First-principles data

compound	symmetry	system	theory	mean outward NN displacement Δr around the defect [Å]	greatest distance moved by any host atom [Å]
BaI2 (barium iodide)	P31m	neutral vacancy on the Ba sublattice (site 1 of 2), supercell of 27 atoms	r²SCAN	0.037	0.287
Ga2Al2PAs3	P1	neutral antisite Ga on the As sublattice (site 2 of 3), supercell of 32 atoms	GGA-PBE	0.016	0.088
In3Ga2AlN6	P3m1	neutral vacancy on the N sublattice (site 2 of 6), supercell of 36 atoms	GGA-PBE	-0.077	0.159
Ge3C	R3m	neutral C-on-Ge antisite (next to 3 C), 28-atom cell	r²SCAN	-0.450	0.454
MnBi2Se2Te2	P1	neutral Se vacancy (next to 3 Bi), 28-atom cell	rVV10	-0.139	0.247
polar orthorhombic hafnium oxide	Pca21	neutral vacancy on the Hf sublattice, supercell of 24 atoms	GGA-PBEsol	0.230	0.863
Sn2GeSe6	C2/m	neutral vacancy on the Sn sublattice, supercell of 27 atoms	PBE+D3(BJ)	-0.429	2.267
2H-SiC	P63mc	neutral C vacancy, 48-atom cell	GGA-PBEsol	-0.035	0.065
HfTiSi4	Amm2	neutral antisite Ti on the Si sublattice (site 3 of 4), supercell of 30 atoms	GGA-PBEsol	0.044	0.099
Na2CdPb	F-43m	neutral vacancy on the Pb sublattice, supercell of 32 atoms	GGA-PBEsol	-0.230	0.533
ZnSiO3 (zinc metasilicate)	Cm	neutral vacancy on the Si sublattice (4-fold site), supercell of 30 atoms	GGA-PBEsol	0.377	0.641
InGa3Al2P2As4	P1	neutral vacancy on the Al sublattice (site 3 of 4), supercell of 24 atoms	GGA-PBEsol	-0.198	0.363
Au2In3Sn	R3m	neutral vacancy on the In sublattice (site 3 of 3), supercell of 24 atoms	GGA-PBEsol	0.037	0.117
RbMnSb	P4/nmm	neutral vacancy on the Rb sublattice, -1.5% biaxial epitaxial strain on (001) (ordered-phase indexing), 24-atom simulation cell	GGA-PBEsol	-0.034	0.143
Ba2ZrSnO6	Fm-3m	neutral vacancy on the O sublattice, supercell of 40 atoms	GGA-PBEsol	-0.127	0.387
VCoSi	I-4m2	neutral Co vacancy, under -1% of biaxial strain in the (001) plane (on the ordered crystal's own axes), 24-atom cell	GGA-PBEsol	-0.082	0.198
marcasite-type osmium diphosphide	-	neutral vacancy on the P sublattice, supercell of 24 atoms	r²SCAN	0.172	0.315
Ti2CN	P4/mmm	neutral vacancy on the Ti sublattice (next to 2 C and 4 N), supercell of 32 atoms	GGA-PBEsol	0.068	0.075
orthorhombic barium chloride	-	neutral vacancy on the Ba sublattice, supercell of 24 atoms	r²SCAN	-0.045	2.164
Li2BaSi	Pmmn	neutral vacancy on the Ba sublattice, supercell of 32 atoms	GGA-PBE	-0.035	0.201
LaP5 (lanthanum pentaphosphide)	P21/m	neutral vacancy on the La sublattice, supercell of 36 atoms	GGA-PBEsol	-0.037	0.205
Cu2ZnGeSe4	I-4	neutral Ge vacancy, 32-atom cell	DFT-LDA	-0.177	0.190
HfTiN	Cmmm	neutral N vacancy (next to 4 Hf and 2 Ti), 24-atom cell	GGA-PBE	0.025	0.053
InGa3N4	Amm2	neutral In vacancy, under -0.5% of biaxial strain in the (010) plane ({110} on the underlying cubic axes), 32-atom cell	GGA-PBE	0.051	0.118
Al2PAs	P3m1	neutral antisite P on the Al sublattice (site 3 of 6), supercell of 48 atoms	r²SCAN	0.053	0.058
GeSi3O8	Cmmm	neutral vacancy on the O sublattice (site 1 of 3), supercell of 24 atoms	r²SCAN	-0.029	0.079
Li3TlTe3	Pm-3m	neutral Tl vacancy, 28-atom cell	r²SCAN	0.042	0.043
HfZrO4	Pc	neutral Hf-on-Zr antisite, 24-atom cell	DFT-LDA	-0.010	0.013
SnGeSi4N8	Pm	neutral Si vacancy (site 1 of 4), 28-atom cell	GGA-PBE	0.018	0.318
PtPd4	R-3m	neutral antisite Pt on the Pd sublattice (next to 9 Pd and 3 Pt), supercell of 35 atoms	GGA-PBEsol	0.000	0.006
MgZnO2	P3m1	neutral Zn vacancy, under -1% of biaxial strain in the (0001) plane, 36-atom cell	GGA-PBE	0.231	0.350
Ge3Si	R-3m	neutral antisite Ge on the Si sublattice, supercell of 32 atoms	GGA-PBE	0.038	0.044